Relaxed structures from a DFT study of these cases:
- an O vacancy with added N near the interface of amorphous HfO2 on amorphous SiO2 (model 2)
- an O vacancy near the interface of amorphous HfO2 on amorphous SiO2 (model 2)

They can include metastable forms and reference structures, such as a clean host or a free molecule. Learned potentials proposed many of the starting structures, and made any amorphous part.

A periodic cell (Hf40NO149Si35, charge +1), relaxed in r2SCAN:
225
Lattice="11 0 0 0 11 0 0 0 24.807" pbc="T T T"
O 3.127 1.667 0.008
Hf 7.716 1.762 0.298
O 4.97 9.387 0.441
O 2.434 9.881 0.447
O 7.253 8.043 0.483
Hf 1.411 0.716 0.654
O 0.76 7.648 0.679
O 8.722 3.324 1.037
Hf 6.666 4.511 1.073
O 5.346 6.162 1.157
Hf 8.649 9.263 1.268
O 4.569 3.826 1.435
Hf 10.545 4.18 1.461
Hf 4.527 1.846 1.617
O 0.299 2.197 1.627
Hf 3.39 5.529 1.625
O 8.243 0.204 1.7
Hf 5.412 8.037 1.828
O 6.536 2.221 2.015
O 3.383 7.74 1.957
Hf 1.551 8.678 2.134
O 1.571 4.475 2.153
O 0.66 10.643 2.219
O 9.925 8.507 2.49
O 2.752 1.238 2.586
O 7.407 5.24 2.676
O 6.835 9.211 2.848
O 5.108 0.28 2.886
O 10.263 5.467 2.986
Hf 7.069 0.356 3.331
Hf 0.687 1.365 3.517
O 1.168 7.234 3.593
O 3.275 5.644 3.67
O 5.427 7.177 3.932
Hf 1.273 5.148 4.013
Hf 10.12 7.279 4.011
O 2.292 9.623 4.145
Hf 3.623 0.17 4.295
O 0.02 3.171 4.36
Hf 7.207 5.505 4.561
O 7.574 1.761 4.686
O 10.217 0.73 4.765
O 8.251 7.286 4.793
O 7.891 10.132 4.917
O 1.996 1.302 5.045
O 5.522 4.403 5.003
Hf 6.484 8.585 5.011
O 4.476 1.87 5.063
O 10.72 8.852 5.271
O 4.975 9.97 5.251
O 8.144 4.053 5.425
Hf 4.271 5.985 5.4
O 10.978 5.951 5.495
Hf 9.461 2.558 5.632
O 2.438 4.508 5.645
Hf 6.196 2.65 5.945
Hf 1.667 8.922 5.924
Hf 9.48 10.337 6.107
Hf 2.926 2.708 6.215
O 6.298 6.621 6.164
O 3.061 7.457 6.207
O 2.812 10.362 6.848
O 6.058 0.881 7.037
O 6.347 8.889 7.046
O 8.932 1.052 7.104
O 10.06 3.748 7.225
O 4.56 3.123 7.263
Hf 0.09 5.535 7.388
O 8.909 8.906 7.533
O 0.328 10.079 7.471
Hf 4.872 10.224 7.502
O 7.187 3.225 7.747
O 4.421 5.675 7.663
O 1.852 2.143 7.784
Hf 7.478 7.323 7.771
O 1.003 7.497 7.752
O 9.411 6.442 8.072
O 1.852 4.993 8.242
Hf 2.999 6.84 8.325
Hf 1.732 0.165 8.624
Hf 7.313 1.193 8.688
Hf 10.488 8.536 8.711
Hf 5.35 4.124 8.82
O 3.96 8.605 8.782
Hf 8.757 4.182 8.877
O 7.087 5.492 8.906
O 3.653 0.498 9.021
O 6.092 10.555 9.103
Hf 1.514 3.373 9.469
O 10.719 4.594 9.538
O 7.144 8.023 9.547
O 5.908 2.326 9.702
O 8.881 2.37 9.686
O 0.531 1.52 9.764
O 3.527 3.438 9.962
O 1.718 9.577 10.039
O 10.256 9.983 10.143
O 8.044 0.084 10.344
O 2.864 6.753 10.387
O 10.719 7.445 10.442
O 5.15 5.316 10.496
Hf 9.852 0.873 10.795
Hf 4.433 1.337 10.757
Hf 3.5 8.702 10.831
Hf 6.57 9.587 10.792
O 8.484 4.965 10.917
Hf 6.753 6.454 10.999
O 4.633 10.323 11.209
O 1.516 4.44 11.28
O 5.316 7.928 11.299
Hf 10.87 5.591 11.415
Hf 3.47 5.015 11.611
O 2.694 1.599 11.733
Hf 0.317 9.046 11.73
O 7.912 8.029 11.863
N 9.3 4.417 12.007
O 5.921 1.289 12.141
O 0.385 0.348 12.199
O 8.621 1.611 12.549
O 2.218 9.083 12.629
O 0.475 7.156 12.776
O 7.331 10.222 12.794
Si 1.646 1.166 12.875
O 4.59 3.956 12.88
O 6.455 5.842 12.853
Si 7.15 0.865 13.016
O 9.83 9.399 12.991
Si 8.689 3.237 13.078
Si 8.325 8.903 13.143
O 2.855 6.106 13.209
O 7.147 3.408 13.384
Si 5.939 4.504 13.567
O 1.096 2.455 13.682
O 0.493 4.971 13.687
Si 1.421 6.334 13.857
O 2.388 0.261 14
Si 2.365 9.668 14.176
O 9.696 3.227 14.332
Si 0.272 3.565 14.483
O 7.957 8.244 14.545
O 7.01 1.014 14.601
O 3.715 9.028 14.748
O 5.862 4.664 15.175
O 1.108 9.323 15.157
O 1.41 6.826 15.397
O 8.242 5.817 15.624
Si 6.132 0.498 15.845
Si 8.495 7.421 15.832
O 5.947 9.91 15.776
O 4.645 1.162 15.928
O 0.722 3.843 15.99
O 10.05 7.776 15.963
Si 0.618 8.079 16.102
Si 4.647 8.989 16.058
Si 7.065 4.855 16.241
O 5.178 7.504 16.348
O 7.648 3.44 16.756
O 2.627 2.445 16.976
O 6.931 0.941 17.175
O 7.661 7.856 17.155
Si 4.088 1.871 17.292
O 3.816 9.504 17.338
Si 1.359 3.345 17.39
Si 6.232 7.157 17.541
O 6.452 5.57 17.553
Si 6.824 2.458 17.749
O 5.252 2.909 17.747
O 0.902 8.31 17.677
O 0.143 2.604 18.182
O 1.925 4.496 18.397
O 3.95 0.83 18.519
Si 3.6 10.283 18.742
O 5.636 7.627 18.923
Si 0.819 9.113 19.105
O 7.426 2.427 19.221
O 2.073 10.109 19.174
O 10.53 10.09 19.227
O 9.579 4.353 19.517
Si 10.571 3.054 19.64
O 4.526 9.728 19.935
Si 2.058 4.418 20.028
O 8.141 10.952 20.096
Si 5.221 8.329 20.297
Si 8.138 1.539 20.358
O 9.725 1.907 20.374
O 0.814 8.144 20.402
Si 9.444 10.038 20.427
O 0.876 3.418 20.537
O 3.499 3.861 20.502
O 7.821 6.249 20.511
O 9.015 8.498 20.463
O 1.842 5.854 20.683
Si 9.046 5.215 20.79
O 4.277 7.335 21.141
O 6.545 8.578 21.166
O 10.286 6.104 21.264
Si 0.719 6.817 21.325
Si 7.893 7.698 21.258
O 5.938 4.13 21.604
O 7.364 1.919 21.721
Si 4.357 3.954 21.87
O 10.02 10.415 21.889
O 8.544 4.229 21.977
Si 7.194 3.417 22.337
O 4.2 2.482 22.601
O 3.901 5.287 22.698
Si 4.312 6.88 22.699
O 8.25 7.54 22.835
O 0.972 7.045 22.899
O 3.89 10.743 23.202
O 5.796 6.941 23.317
Si 9.984 10.833 23.442
O 3.492 8.069 23.48
Si 4.236 1.265 23.65
O 0.405 0.49 23.838
O 8.835 0.923 23.771
O 6.897 3.259 23.928
Si 7.252 7.015 23.994
Si 3.7 9.476 24.269
Si 0.993 6.452 24.42
O 9.654 9.603 24.461
O 7.687 5.623 24.613
O 5.534 1.214 24.667
O 10.902 5.262 24.695
O 2.446 5.825 24.761

A periodic cell (Hf40NO149Si35, charge +1), relaxed in r2SCAN:
225
Lattice="11 0 0 0 11 0 0 0 24.807" pbc="T T T"
O 3.122 1.689 0.024
O 2.498 5.814 0.032
Hf 7.719 1.786 0.284
O 7.233 8.071 0.489
O 4.934 9.41 0.452
O 2.413 9.894 0.461
Hf 1.399 0.747 0.653
O 0.796 7.642 0.67
O 8.718 3.34 1.026
Hf 6.635 4.521 1.094
O 5.337 6.178 1.239
Hf 8.638 9.303 1.263
O 4.546 3.848 1.505
Hf 10.532 4.197 1.478
Hf 4.509 1.867 1.636
O 0.305 2.226 1.607
O 8.259 0.25 1.693
Hf 3.367 5.55 1.751
Hf 5.395 8.076 1.838
O 6.536 2.237 2.014
O 3.367 7.733 2.021
Hf 1.52 8.713 2.13
O 1.548 4.51 2.206
O 0.642 10.692 2.22
O 9.995 8.582 2.421
O 2.739 1.269 2.61
O 7.401 5.171 2.715
O 6.832 9.285 2.827
O 5.096 0.34 2.936
O 10.237 5.56 2.945
Hf 7.069 0.434 3.317
Hf 0.669 1.402 3.511
O 1.184 7.284 3.622
O 3.22 5.521 3.887
O 5.389 7.295 3.931
Hf 10.12 7.378 3.985
Hf 1.146 5.187 4.052
O 2.283 9.715 4.132
O 10.851 3.196 4.231
Hf 3.612 0.258 4.356
Hf 7.286 5.535 4.58
O 8.232 7.376 4.646
O 7.555 1.811 4.712
O 10.26 0.761 4.848
O 7.943 10.204 4.893
O 5.56 4.514 5.033
Hf 6.535 8.678 4.981
O 1.973 1.448 5.052
O 4.455 2 5.064
O 10.729 8.932 5.236
O 4.992 10.027 5.257
Hf 4.392 6.18 5.411
O 8.12 4.079 5.522
O 10.807 6.043 5.457
Hf 9.45 2.578 5.65
O 1.817 4.452 5.864
Hf 1.673 8.976 5.893
Hf 6.175 2.742 5.953
O 6.381 6.74 6.119
Hf 9.498 10.36 6.147
O 3.084 7.541 6.188
Hf 2.869 2.824 6.254
O 2.85 10.454 6.772
O 6.006 0.948 7.034
O 6.461 8.995 7.013
O 8.91 1.05 7.187
O 10.114 3.684 7.23
O 4.562 3.238 7.253
Hf 0.254 5.404 7.275
O 0.394 10.112 7.438
O 9.059 8.862 7.549
Hf 4.882 10.229 7.482
O 4.458 5.762 7.571
O 1.036 7.446 7.701
Hf 7.56 7.387 7.747
O 1.925 2.167 7.826
O 7.268 3.234 7.858
O 9.386 6.269 7.918
O 1.992 4.986 8.335
Hf 3.017 6.853 8.322
Hf 1.781 0.199 8.59
Hf 7.262 1.2 8.632
O 3.975 8.658 8.722
Hf 5.372 4.16 8.846
O 7.017 5.582 8.801
Hf 10.649 8.589 8.76
Hf 8.785 4.463 8.86
O 3.685 0.508 9.038
O 6.111 10.569 9.086
O 10.813 4.683 9.419
O 7.221 8.1 9.509
Hf 1.544 3.388 9.564
O 0.523 1.484 9.706
O 5.912 2.352 9.714
O 1.677 9.533 9.931
O 3.57 3.453 10.003
O 10.228 9.941 10.234
O 8.11 0.276 10.258
O 9.063 2.849 10.312
O 2.959 6.797 10.383
O 10.83 7.405 10.4
O 5.191 5.367 10.477
O 8.72 5.498 10.74
Hf 4.441 1.389 10.78
Hf 3.51 8.759 10.776
Hf 6.594 9.615 10.783
Hf 9.946 0.924 10.875
Hf 6.848 6.499 10.926
O 5.356 8.007 11.212
O 4.633 10.367 11.202
O 1.533 4.52 11.263
Hf 10.687 5.513 11.319
N 9.903 3.208 11.53
Hf 3.489 5.065 11.614
O 2.654 1.639 11.709
O 7.945 8.088 11.813
Hf 0.258 8.988 11.781
O 0.428 0.284 12.235
O 5.926 1.272 12.158
O 2.197 9.021 12.586
O 8.602 1.283 12.703
O 4.723 3.965 12.77
O 6.516 5.921 12.796
O 0.344 7.077 12.757
Si 1.673 1.141 12.888
Si 8.855 2.914 12.897
O 7.396 3.522 12.898
O 7.212 10.123 12.866
Si 7.073 0.75 13.086
O 9.797 9.375 13.075
O 2.767 6.036 13.241
Si 8.292 8.856 13.17
Si 6.136 4.475 13.368
O 0.36 4.895 13.642
O 1.133 2.39 13.761
Si 1.3 6.258 13.82
O 2.467 0.203 13.946
Si 2.387 9.611 14.129
O 9.667 3.131 14.273
Si 0.233 3.498 14.477
O 7.906 8.116 14.528
O 6.889 1.057 14.637
O 3.736 8.964 14.687
O 6.155 4.433 14.984
O 1.141 9.281 15.131
O 1.271 6.76 15.363
O 8.378 5.755 15.676
Si 8.491 7.38 15.849
O 5.936 9.87 15.774
Si 6.07 0.462 15.886
O 4.575 1.092 15.967
O 0.66 3.813 15.987
O 10 7.886 15.993
Si 4.627 8.949 16.026
Si 0.591 8.065 16.085
Si 7.185 4.748 16.181
O 5.121 7.456 16.325
O 7.714 3.364 16.822
O 2.593 2.427 16.981
O 7.6 7.775 17.148
O 6.883 0.891 17.21
Si 4.047 1.842 17.314
O 3.772 9.494 17.28
Si 1.315 3.319 17.383
O 6.397 5.467 17.397
Si 6.174 7.048 17.492
O 5.234 2.874 17.733
O 0.904 8.274 17.662
Si 6.805 2.416 17.773
O 0.111 2.57 18.186
O 1.888 4.469 18.388
O 3.905 0.801 18.541
Si 3.581 10.238 18.707
O 5.575 7.437 18.908
Si 0.808 9.065 19.099
O 2.071 10.047 19.182
O 10.523 10.052 19.223
O 7.375 2.387 19.258
O 9.587 4.335 19.538
Si 10.557 3.021 19.65
O 4.554 9.646 19.841
Si 2.043 4.381 20.017
O 8.131 10.925 20.124
Si 5.201 8.236 20.245
Si 8.11 1.513 20.388
O 9.695 1.89 20.392
O 0.794 8.102 20.403
Si 9.446 10.018 20.433
O 0.875 3.368 20.535
O 3.492 3.846 20.494
O 7.836 6.219 20.507
O 9.021 8.478 20.489
O 1.824 5.818 20.664
Si 9.053 5.189 20.814
O 6.527 8.513 21.101
O 4.239 7.322 21.155
O 10.283 6.074 21.32
Si 0.723 6.779 21.337
Si 7.885 7.668 21.25
O 5.919 4.137 21.606
O 7.332 1.907 21.748
Si 4.336 3.957 21.87
O 10.036 10.418 21.883
O 8.53 4.207 21.992
Si 7.166 3.416 22.345
O 4.187 2.487 22.608
O 3.869 5.284 22.701
Si 4.281 6.879 22.715
O 8.209 7.534 22.836
O 1.036 6.987 22.905
O 3.865 10.759 23.213
O 5.758 6.94 23.349
Si 9.982 10.851 23.431
O 3.468 8.081 23.491
Si 4.227 1.278 23.664
O 0.406 0.496 23.834
O 8.844 0.954 23.755
O 6.865 3.281 23.938
Si 7.223 7.027 24.012
Si 3.671 9.49 24.273
Si 1.048 6.425 24.44
O 9.625 9.624 24.444
O 5.524 1.226 24.68
O 10.948 5.242 24.703
O 7.663 5.646 24.65

A periodic cell (Hf40NO149Si35, charge +2, net moment 1 μB), relaxed in r2SCAN:
225
Lattice="11 0 0 0 11 0 0 0 24.807" pbc="T T T"
O 3.12 1.683 0.012
O 2.489 5.815 0.033
Hf 7.705 1.784 0.261
O 2.39 9.887 0.446
O 7.227 8.092 0.491
O 4.913 9.423 0.457
Hf 1.393 0.75 0.636
O 0.777 7.625 0.685
O 8.71 3.332 1.016
Hf 6.633 4.526 1.077
O 5.334 6.18 1.243
Hf 8.654 9.313 1.23
O 4.541 3.848 1.497
Hf 10.515 4.197 1.461
Hf 4.502 1.87 1.618
O 0.296 2.23 1.599
O 8.25 0.244 1.678
Hf 3.361 5.55 1.742
Hf 5.382 8.085 1.828
O 6.53 2.223 2.005
O 3.35 7.733 2.022
Hf 1.507 8.713 2.12
O 1.534 4.513 2.202
O 0.63 10.697 2.212
O 9.982 8.594 2.425
O 2.725 1.277 2.602
O 7.396 5.141 2.719
O 6.792 9.297 2.844
O 5.082 0.352 2.936
O 10.23 5.572 2.934
Hf 7.057 0.443 3.295
Hf 0.649 1.403 3.492
O 1.168 7.305 3.657
O 3.196 5.521 3.887
O 5.366 7.288 3.925
Hf 1.126 5.194 4.037
Hf 10.091 7.377 3.973
O 2.261 9.725 4.134
O 10.817 3.197 4.223
Hf 3.591 0.27 4.33
Hf 7.258 5.541 4.569
O 8.202 7.382 4.646
O 7.532 1.825 4.706
O 10.227 0.763 4.83
O 7.899 10.217 4.904
O 5.531 4.513 5.033
Hf 6.491 8.691 4.969
O 1.947 1.438 5.052
O 4.419 2.005 5.072
O 10.695 8.929 5.245
O 4.931 10.023 5.268
Hf 4.367 6.178 5.4
O 8.085 4.094 5.539
O 10.782 6.039 5.456
Hf 9.415 2.585 5.625
Hf 6.141 2.747 5.938
O 1.776 4.428 5.859
Hf 1.647 8.952 5.864
O 6.343 6.744 6.109
Hf 9.468 10.369 6.123
O 3.053 7.521 6.203
Hf 2.832 2.802 6.269
O 2.784 10.407 6.825
O 5.966 0.941 7.022
O 6.393 8.991 7.017
O 8.886 1.054 7.18
O 10.077 3.696 7.228
Hf 0.267 5.377 7.244
O 4.532 3.23 7.261
O 8.978 8.86 7.507
O 0.342 10.054 7.484
Hf 4.829 10.225 7.489
O 4.449 5.758 7.585
O 1.008 7.402 7.713
Hf 7.492 7.399 7.728
O 1.871 2.119 7.839
O 7.264 3.233 7.877
O 9.384 6.309 7.937
O 1.994 4.949 8.322
Hf 3.008 6.843 8.331
Hf 1.743 0.147 8.619
Hf 7.229 1.183 8.591
Hf 10.557 8.494 8.683
Hf 5.359 4.154 8.842
Hf 8.78 4.512 8.815
O 6.999 5.587 8.784
O 3.951 8.637 8.756
O 3.654 0.498 9.03
O 6.072 10.571 9.095
O 10.799 4.66 9.42
Hf 1.541 3.371 9.54
O 7.183 8.099 9.503
O 5.905 2.345 9.707
O 0.448 1.481 9.759
O 3.553 3.434 10.009
O 1.697 9.553 10.026
O 8.101 0.287 10.233
O 10.219 9.88 10.19
O 2.933 6.758 10.399
O 10.838 7.389 10.382
O 9.16 2.868 10.525
O 5.178 5.345 10.488
O 8.712 5.505 10.701
Hf 4.442 1.353 10.759
Hf 3.51 8.715 10.819
Hf 6.568 9.601 10.781
Hf 9.95 0.734 10.893
Hf 6.835 6.484 10.926
O 5.358 7.983 11.247
O 4.617 10.341 11.21
O 1.484 4.461 11.273
Hf 10.697 5.545 11.308
N 9.708 3.436 11.639
Hf 3.471 5.015 11.614
O 2.669 1.607 11.708
O 7.948 8.063 11.793
Hf 0.314 8.935 11.752
O 5.964 1.243 12.112
O 0.448 0.248 12.245
O 2.216 8.981 12.624
O 8.641 1.265 12.72
O 4.72 3.959 12.791
O 6.572 5.864 12.786
O 0.353 7.061 12.755
O 7.233 10.104 12.839
Si 1.696 1.115 12.893
O 9.809 9.387 12.987
Si 7.079 0.722 13.075
Si 8.824 2.86 13.089
O 7.37 3.454 13.084
Si 8.317 8.837 13.14
O 2.749 5.986 13.236
Si 6.109 4.476 13.432
O 1.121 2.384 13.715
O 0.331 4.886 13.668
Si 1.296 6.235 13.837
O 2.479 0.187 13.959
Si 2.396 9.594 14.163
O 9.703 3.073 14.399
Si 0.274 3.486 14.509
O 7.949 8.121 14.509
O 6.892 1.028 14.622
O 3.743 8.948 14.723
O 6.077 4.515 15.043
O 1.14 9.28 15.149
O 1.291 6.76 15.366
O 8.359 5.758 15.665
Si 8.503 7.38 15.846
O 5.949 9.857 15.78
Si 6.082 0.448 15.893
O 4.591 1.084 15.977
O 0.749 3.818 15.989
O 10.018 7.863 15.989
Si 0.604 8.056 16.103
Si 4.644 8.935 16.057
Si 7.165 4.774 16.21
O 5.145 7.443 16.35
O 7.704 3.366 16.785
O 2.61 2.401 17.021
O 7.622 7.793 17.141
O 6.911 0.893 17.198
Si 4.072 1.831 17.335
O 3.801 9.483 17.314
Si 1.352 3.322 17.411
O 6.44 5.485 17.465
Si 6.206 7.067 17.524
O 5.252 2.874 17.733
O 0.915 8.265 17.675
Si 6.823 2.417 17.764
O 0.117 2.601 18.187
O 1.918 4.484 18.397
O 3.955 0.792 18.564
Si 3.591 10.239 18.735
O 5.617 7.493 18.928
Si 0.812 9.079 19.102
O 7.402 2.404 19.244
O 2.064 10.077 19.166
O 10.518 10.055 19.206
O 9.583 4.353 19.542
Si 10.561 3.045 19.655
O 4.524 9.645 19.898
Si 2.052 4.404 20.028
O 8.135 10.943 20.118
Si 5.21 8.25 20.279
Si 8.123 1.53 20.383
O 9.709 1.906 20.395
O 0.804 8.129 20.415
Si 9.446 10.028 20.42
O 0.877 3.396 20.54
O 3.496 3.859 20.5
O 7.83 6.237 20.522
O 9.014 8.491 20.486
O 1.832 5.842 20.672
Si 9.054 5.211 20.818
O 6.527 8.537 21.146
O 4.263 7.295 21.161
O 10.286 6.097 21.315
Si 0.726 6.801 21.34
Si 7.887 7.686 21.264
O 5.922 4.15 21.602
O 7.341 1.927 21.741
Si 4.342 3.959 21.873
O 10.046 10.425 21.868
O 8.535 4.229 22.001
Si 7.171 3.434 22.337
O 4.194 2.483 22.598
O 3.873 5.274 22.723
Si 4.291 6.866 22.723
O 8.222 7.546 22.849
O 1.03 7.004 22.912
O 3.857 10.754 23.204
O 5.767 6.927 23.366
Si 9.99 10.857 23.412
O 3.476 8.071 23.492
Si 4.224 1.273 23.648
O 8.829 0.933 23.748
O 0.402 0.527 23.816
O 6.863 3.299 23.934
Si 7.232 7.036 24.018
Si 3.658 9.488 24.263
Si 1.037 6.423 24.435
O 9.665 9.623 24.432
O 5.521 1.227 24.666
O 10.941 5.234 24.69
O 7.685 5.667 24.676

A periodic cell (Hf40NO149Si35, charge +2, net moment 1 μB), relaxed in r2SCAN:
225
Lattice="11 0 0 0 11 0 0 0 24.807" pbc="T T T"
O 3.163 1.634 0.024
Hf 7.744 1.752 0.297
O 7.277 8.043 0.518
O 2.379 9.848 0.511
O 4.858 9.293 0.567
Hf 1.416 0.754 0.674
O 0.771 7.636 0.706
O 8.719 3.343 1.06
Hf 6.691 4.498 1.088
O 5.344 6.143 1.161
Hf 8.681 9.277 1.312
O 4.584 3.791 1.425
Hf 10.531 4.204 1.472
Hf 3.391 5.457 1.547
Hf 4.553 1.809 1.629
O 0.317 2.247 1.622
O 8.285 0.221 1.714
Hf 5.515 7.991 1.885
O 6.562 2.22 2.025
O 3.355 7.672 2.042
O 1.597 4.491 2.167
Hf 1.371 8.758 2.175
O 0.596 10.716 2.23
O 10.047 8.559 2.501
O 2.763 1.24 2.587
O 7.403 5.303 2.682
O 6.908 9.231 2.847
O 5.137 0.292 2.936
O 10.29 5.538 2.97
Hf 7.103 0.413 3.346
Hf 0.676 1.435 3.54
O 3.289 5.865 3.574
O 1.162 7.314 3.651
O 5.445 7.259 3.929
Hf 1.269 5.247 3.981
Hf 10.106 7.325 4.068
O 2.256 9.692 4.125
Hf 3.618 0.211 4.326
O 0.013 3.241 4.361
Hf 7.192 5.577 4.568
O 7.569 1.819 4.705
O 10.218 0.8 4.793
O 8.239 7.353 4.786
O 7.896 10.195 4.942
O 2 1.377 5.037
O 5.506 4.487 5.001
O 4.476 1.928 5.066
Hf 6.484 8.673 5.05
O 10.697 8.905 5.287
O 4.962 10.012 5.286
O 8.118 4.116 5.418
Hf 4.285 6.086 5.42
O 2.554 4.609 5.496
O 10.961 5.976 5.483
Hf 9.45 2.635 5.656
Hf 1.656 8.998 5.921
Hf 6.192 2.723 5.958
Hf 2.93 2.8 6.184
O 6.278 6.747 6.162
O 3.051 7.541 6.188
Hf 9.482 10.409 6.156
O 2.832 10.45 6.815
O 6.064 0.951 7.072
O 8.922 1.131 7.127
O 6.366 9.013 7.088
O 10.008 3.83 7.233
O 4.544 3.183 7.252
Hf 0.044 5.6 7.394
O 0.337 10.171 7.428
O 4.395 5.745 7.608
O 8.936 9.003 7.596
Hf 4.87 10.31 7.556
O 1.832 2.204 7.727
O 0.993 7.558 7.727
O 7.168 3.304 7.755
Hf 7.468 7.441 7.818
O 1.848 5.028 8.129
O 9.382 6.527 8.063
Hf 2.974 6.889 8.31
Hf 1.704 0.259 8.572
Hf 7.323 1.286 8.707
Hf 5.333 4.198 8.81
O 7.018 5.589 8.826
Hf 10.545 8.602 8.754
O 3.901 8.686 8.784
Hf 8.717 4.342 8.938
O 3.621 0.561 9.023
O 6.076 10.701 9.226
Hf 1.511 3.463 9.444
O 10.731 4.683 9.468
O 7.067 8.132 9.569
O 0.573 1.598 9.744
O 5.889 2.419 9.701
O 8.797 2.479 9.713
O 3.511 3.497 9.925
O 1.528 9.562 9.952
O 10.223 10.134 10.177
O 2.879 6.751 10.348
O 8.246 0.038 10.358
O 10.669 7.494 10.441
O 5.152 5.387 10.475
Hf 4.435 1.365 10.731
O 8.655 5.373 10.81
Hf 3.442 8.696 10.836
Hf 9.935 1.146 10.897
Hf 6.473 9.651 10.917
Hf 6.82 6.483 10.961
O 1.495 4.51 11.224
O 4.471 10.358 11.233
O 5.266 8.006 11.323
Hf 10.648 5.452 11.409
Hf 3.478 4.993 11.604
O 2.757 1.68 11.797
O 7.883 8.073 11.848
Hf 0.227 9.003 11.782
O 6.154 1.029 11.86
N 10.023 3.317 11.875
O 0.43 0.407 12.223
O 2.137 9.022 12.613
O 4.756 3.864 12.717
O 0.371 7.058 12.733
O 8.664 1.295 12.794
O 6.487 5.862 12.807
Si 1.699 1.196 12.919
O 7.426 3.473 13.037
O 7.232 10.091 12.978
Si 7.127 0.727 13.062
Si 8.911 2.921 13.131
O 9.787 9.359 13.067
O 2.779 5.988 13.217
Si 8.291 8.816 13.204
Si 6.119 4.421 13.4
O 0.353 4.914 13.719
O 1.18 2.444 13.817
Si 1.326 6.259 13.823
O 2.439 0.208 13.972
Si 2.33 9.624 14.162
O 6.684 1.147 14.526
O 9.707 3.078 14.525
Si 0.276 3.521 14.583
O 7.936 8.065 14.555
O 3.659 8.943 14.727
O 6.074 4.421 15.015
O 1.064 9.312 15.14
O 1.341 6.807 15.345
O 8.335 5.71 15.679
O 5.894 9.889 15.68
Si 5.996 0.481 15.829
Si 8.495 7.324 15.881
O 4.508 1.088 16.011
O 10.016 7.786 16.023
Si 4.614 8.951 16.023
O 0.75 3.894 16.062
Si 0.594 8.06 16.09
Si 7.131 4.728 16.199
O 5.134 7.467 16.32
O 7.701 3.354 16.82
O 6.89 0.876 17.111
O 2.614 2.463 17.089
O 7.606 7.744 17.171
O 3.822 9.502 17.314
Si 4.052 1.838 17.383
O 6.359 5.457 17.415
Si 1.347 3.367 17.468
Si 6.163 7.043 17.502
O 0.929 8.279 17.655
Si 6.826 2.369 17.758
O 5.263 2.847 17.77
O 0.135 2.584 18.222
O 1.885 4.515 18.492
O 3.932 0.794 18.607
Si 3.607 10.229 18.746
O 5.565 7.436 18.915
Si 0.831 9.055 19.095
O 7.411 2.293 19.233
O 2.091 10.036 19.198
O 10.546 10.036 19.241
O 9.563 4.289 19.557
Si 10.562 2.998 19.685
O 4.559 9.63 19.894
Si 2.04 4.377 20.115
O 8.152 10.867 20.154
Si 5.215 8.219 20.267
Si 8.137 1.456 20.391
O 9.72 1.84 20.408
O 0.818 8.059 20.371
O 7.828 6.184 20.544
O 9.055 8.431 20.49
Si 9.475 9.973 20.452
O 0.858 3.364 20.599
O 3.487 3.809 20.561
Si 9.051 5.155 20.829
O 1.855 5.789 20.832
O 6.552 8.493 21.107
O 4.263 7.29 21.178
O 10.288 6.043 21.304
Si 7.906 7.645 21.258
Si 0.705 6.786 21.355
O 5.956 4.08 21.604
O 7.364 1.863 21.752
Si 4.38 3.905 21.901
O 10.058 10.358 21.915
O 8.558 4.173 22.022
Si 7.2 3.367 22.35
O 4.248 2.421 22.628
Si 4.314 6.848 22.732
O 3.965 5.237 22.76
O 8.247 7.538 22.848
O 0.914 7.101 22.924
O 3.894 10.675 23.27
O 5.789 6.984 23.36
O 3.46 8.018 23.525
Si 10.015 10.816 23.453
Si 4.27 1.206 23.674
O 8.879 0.923 23.781
O 0.436 0.473 23.855
O 6.894 3.232 23.949
Si 7.257 7.02 24.009
Si 3.636 9.418 24.324
Si 0.969 6.464 24.417
O 9.663 9.606 24.496
O 7.681 5.621 24.622
O 5.57 1.14 24.695
O 10.887 5.27 24.703
O 2.423 5.811 24.726
